Calculated properties

(001) NiTaGe surface in Pnma, film thickness 10.7 Å | r2SCAN | work function: 4.28 eV
Mg3Y3AuCu2 in P-62m, (10-10) surface, 19.2 Å film | r2SCAN+SOC | work function: 3.11 eV